Computed values

amorphous In-Ga oxide (In:Ga = 2:1), In atom (neighbours O at 2.06, 2.11, 2.17 and 2.24 Å; H at 1.88 Å; nearest metal Ga at 3.22 Å; 1.88 Å from the defect) at an O vacancy holding two H (charge 0; as two H on metals; the missing O was bonded to 4 In; nearest metals In at 2.2 Å, In at 2.2 Å, In at 2.3 Å, In at 2.4 Å and Ga at 3.7 Å); HSE06 ΔSCF on r²SCAN geometries (remark: not checked against measurements; a learned potential made the glass); core-level In 3d binding-energy shift (relative to its element's mean in the defect-free film): -0.17 eV
a-In–Ga–Zn–O with cation ratio In:Ga:Zn = 3:2:1, In atom (with a share of the trapped electrons; neighbours O at 2.15, 2.17, 2.29 and 2.44 Å; nearest metal Zn at 2.75 Å; 3.81 Å from the defect) at interstitial H (charge -1; as a hydroxyl; nearest metals Zn at 2.4 Å, Ga at 2.4 Å, Ga at 2.5 Å, Ga at 2.7 Å and In at 2.9 Å); LAK ΔSCF on r²SCAN geometries (remark: not checked against measurements; a learned potential made the glass; metals trap two of the electrons, and in HSE06 such forms are almost never as stable as charge +1; includes a lasting rearrangement of the glass; without the cell's charged background, about 0.2 eV higher per unit of positive charge); core-level In 3d binding-energy shift (relative to its element's mean in the defect-free film): 0.00 eV